Calculated properties

r2SCAN meta-GGA predicts that HfTiZn2 [P4/mmm] has an unscreened plasma frequency of 4.57 eV, an rms band velocity at the Fermi level of 5.66 ×10⁵ m/s, a product of resistivity and mean free path of 13.6 ×10⁻¹⁶ Ω m², a minimum plasma frequency of 3.60 eV, a highest plasma frequency ωp in any direction of 4.99 eV and a resistivity–mean free path product along the best axis of 11.2 ×10⁻¹⁶ Ω m².

r2SCAN meta-GGA predicts that Mo1 Ti5 Zn4 [No. 123] has an unscreened plasma frequency of 2.56 eV, an rms band velocity at the Fermi level of 2.71 ×10⁵ m/s, a product of resistivity and mean free path of 21.7 ×10⁻¹⁶ Ω m², a minimum plasma frequency of 1.57 eV, a highest plasma frequency ωp in any direction of 2.93 eV and a resistivity–mean free path product along the best axis of 16.8 ×10⁻¹⁶ Ω m².

r2SCAN meta-GGA predicts that Ba1 Ga1 Sr2 [No. 123] has an unscreened plasma frequency of 2.89 eV, an rms band velocity at the Fermi level of 4.90 ×10⁵ m/s, a product of resistivity and mean free path of 30.6 ×10⁻¹⁶ Ω m², a minimum plasma frequency of 0.51 eV, a highest plasma frequency ωp in any direction of 3.52 eV and a resistivity–mean free path product along the best axis of 20.7 ×10⁻¹⁶ Ω m².

r2SCAN meta-GGA gives Al24 Pt9 Sr4 [No. 2] an unscreened plasma frequency of 3.17 eV, an rms band velocity at the Fermi level of 4.83 ×10⁵ m/s, a product of resistivity and mean free path of 26.0 ×10⁻¹⁶ Ω m², a minimum plasma frequency of 1.58 eV, a highest plasma frequency ωp in any direction of 3.83 eV and a resistivity–mean free path product along the best axis of 18.7 ×10⁻¹⁶ Ω m².

r2SCAN meta-GGA predicts that Ir1 Pt1 Rh2 [No. 123] has an unscreened plasma frequency of 7.70 eV, an rms band velocity at the Fermi level of 5.55 ×10⁵ m/s, a product of resistivity and mean free path of 4.89 ×10⁻¹⁶ Ω m², a minimum plasma frequency of 6.68 eV, a highest plasma frequency ωp in any direction of 8.17 eV and a resistivity–mean free path product along the best axis of 4.34 ×10⁻¹⁶ Ω m².

r2SCAN meta-GGA predicts that LaY2Mg3Ir3 [Amm2] has an unscreened plasma frequency of 2.91 eV, an rms band velocity at the Fermi level of 3.62 ×10⁵ m/s, a product of resistivity and mean free path of 23.6 ×10⁻¹⁶ Ω m², a minimum plasma frequency of 2.76 eV, a highest plasma frequency ωp in any direction of 3.14 eV and a resistivity–mean free path product along the best axis of 20.8 ×10⁻¹⁶ Ω m².

r2SCAN meta-GGA predicts that Pd7 Ti3 [No. 12] has an unscreened plasma frequency of 2.07 eV, an rms band velocity at the Fermi level of 2.00 ×10⁵ m/s, a product of resistivity and mean free path of 29.5 ×10⁻¹⁶ Ω m², a minimum plasma frequency of 1.72 eV, a highest plasma frequency ωp in any direction of 2.43 eV and a resistivity–mean free path product along the best axis of 23.5 ×10⁻¹⁶ Ω m².

r2SCAN meta-GGA predicts that divanadium hydride [No. 141] has an unscreened plasma frequency of 5.11 eV, an rms band velocity at the Fermi level of 3.67 ×10⁵ m/s, a product of resistivity and mean free path of 7.77 ×10⁻¹⁶ Ω m², a minimum plasma frequency of 4.39 eV, a highest plasma frequency ωp in any direction of 5.44 eV and a resistivity–mean free path product along the best axis of 6.97 ×10⁻¹⁶ Ω m².